crystal  symmetry  functional  calculated band gap [eV]
ReSTe  R3m  PBEsol  0.0